Computed values

With PBEsol, we obtain for CoAuCu2Zn4 (Pmmm) an enthalpy of formation of -0.10 eV per atom.

Calculations on ordered Hg0.25Cd0.75S0.5Se0.5 (Pmm2) with r2SCAN yield an enthalpy of formation of -0.63 eV per atom.

Calculations on scandium vanadium silicide (ScVSi2) (Pmn21) with LDA yield an enthalpy of formation of -0.67 eV per atom.

With PBE, we obtain for CoCu (Cmme) an enthalpy of formation of 0.12 eV per atom.